NbNiSn (space group F-43m), (110) surface, 10.5 Å film; MACE-MPA-0 (machine-learned potential); surface energy γ: 1.65 J/m2